Calculated properties

At the ωB97M-V//ωB97X-D3(BJ) level, gaseous GaCl2(OH) (name: dichloro(hydroxo)gallium) shows a positive-ion energy change on relaxing from the neutral's geometry of -0.78 eV and an E(anion, optimized) − E(anion, neutral geometry) of -1.30 eV. According to ωB97M-V//ωB97X-D3(BJ), gaseous Si(NMe2)(OMe)2 (name: (dimethylamido)dimethoxosilicon) has a positive-ion energy change on relaxing from the neutral's geometry of -1.62 eV and an E(anion, optimized) − E(anion, neutral geometry) of -0.84 eV. According to ωB97M-V//ωB97X-D3(BJ), gaseous InH(OiPr) (name: hydrido(isopropoxo)indium) has a positive-ion energy change on relaxing from the neutral's geometry of -1.05 eV and an E(anion, optimized) − E(anion, neutral geometry) of -0.52 eV. According to ωB97M-V//ωB97X-D3(BJ), gaseous MoHCl4 (name: tetrachlorohydridomolybdenum) has an energy change of the cation on relaxation from the neutral geometry (with rearrangement) of -0.96 eV and an E(anion, optimized) − E(anion, neutral geometry) of -0.67 eV. According to ωB97M-V//ωB97X-D3(BJ), gaseous ReO2Cl (name: chlorodioxorhenium) has a positive-ion energy change on relaxing from the neutral's geometry of -0.14 eV and an E(anion, optimized) − E(anion, neutral geometry) of -0.25 eV. According to ωB97M-V//ωB97X-D3(BJ), gaseous Ru(EtCp)Et(CO) (name: carbonyl(ethyl)(ethylcyclopentadienyl)ruthenium) has a positive-ion energy change on relaxing from the neutral's geometry of -0.56 eV. At the ωB97M-V//ωB97X-D3(BJ) level, gaseous SiCl2(NH3) (name: amminedichlorosilicon) shows a positive-ion energy change on relaxing from the neutral's geometry of -0.78 eV. At the ωB97M-V//ωB97X-D3(BJ) level, gaseous FeH(CO)2 (name: dicarbonylhydridoiron) (remark: a ground state's spin is unsure; a structure keeps a stray imaginary mode) shows a positive-ion energy change on relaxing from the neutral's geometry of -0.61 eV. At the ωB97M-V//ωB97X-D3(BJ) level, gaseous TeOCl (name: chlorooxotellurium) shows a positive-ion energy change on relaxing from the neutral's geometry of -0.11 eV. According to ωB97M-V//ωB97X-D3(BJ), gaseous Sn(acac) (name: (acetylacetonato)tin) has a positive-ion energy change on relaxing from the neutral's geometry of -0.20 eV. According to ωB97M-V//ωB97X-D3(BJ), gaseous Si(tBu)F3 (name: (tert-butyl)trifluorosilane) has a positive-ion energy change on relaxing from the neutral's geometry of -0.97 eV. According to ωB97M-V//ωB97X-D3(BJ), gaseous YMe2 (name: dimethylyttrium) has a positive-ion energy change on relaxing from the neutral's geometry of -0.10 eV and an E(anion, optimized) − E(anion, neutral geometry) of -0.02 eV.